Simulation summary

Q: What does r2SCAN+rVV10 give for a surface As atom (bonded to 2 Ga and In, and to F of the adsorbate; 0.7 Å below the adsorbate-free surface's top heavy atom) beside reacted SF6 (split into F3S (with no bond to the surface), F (on In), F (on As) and F (on Ga)) on pristine In0.5Ga0.5As(110) (surface coverage 0.69 nm⁻²) (remark: the alloy is an ordered stand-in; other products may be lower)?
A: The shortest As–Ga bond is 2.44 Å, the max. As-Ga bond distance is 2.52 Å, the d(As–In) is 2.68 Å and the bond length between surface As and adsorbate F is 1.79 Å.